Simulation summary

Na1 Ni2 Te3 in P6₃/mmc was studied in DFT (r2SCAN), where its maximum on-site magnetic moment equals 0.65 Bohr magnetons, its magnetic polarization J equals 0.00 T, its Fermi-level spin polarization magnitude equals 0.00 % and its FM stabilisation energy against the most favourable competing order equals -21.1 meV per magnetic atom.

Ca2 Er1 O6 Ta1 in Pc was studied in DFT (r2SCAN) (remark: 4f moments left out), where its magnetic moment equals 0.00 μB/atom.

CuV3O8 in P-1 was studied in hybrid DFT (HSE06), where its calculated band gap equals 2.39 eV.

Sc15N17 in P4/mmm was studied in r²SCAN+rVV10, where its density ρ equals 4.05 g/cm^3, its formation energy with respect to competing phases equals 43 meV per atom and its cohesive energy E_c equals 6.60 eV/atom.